First-principles data

Calculations on a 2D sheet of titanium ditelluride with r2SCAN yield a density of states within about 0.2 eV of the Fermi level of 0.415 states/eV per atom.
With G0W0+BSE, we obtain for Al₂Ti₂O₇ in C2/m, monoclinic a binding energy of the lowest direct exciton of 0.930 eV, an energy of the lowest bright exciton of 4.583 eV and a refractive index at 589 nm with excitons of 2.024.
With r2SCAN, we obtain for Ta₂MoOs in Fm3̄m, cubic a volume of 16.3 Å³/atom.
Calculations on niobium monosulfide in I4₁md, tetragonal with r2SCAN yield a longitudinal speed of sound in a polycrystal of 6.997 km/s, a transverse speed of sound in a polycrystal of 3.919 km/s and an elastic Debye temperature of 519.9 K.
With SOGGA, we obtain for MgV2S4 in Pnnm a calculated band gap of 0.37 eV.
Calculations on ordered Cd₀.₇₅Hg₀.₂₅S in Amm2, orthorhombic (+1.5% biaxial strain parallel to (010)) with PBEsol yield a mean electron effective mass of 0.09 m_e.
Calculations on Ba₂Sr₄N₃H₃ in C2/m, monoclinic (+1.5% biaxial strain parallel to (010)) with r2SCAN yield a mean electron effective mass of 0.60 m_e.
With HSE06, we obtain for BaOsGeO6 in P312 a calculated smallest direct gap of 1.574 eV.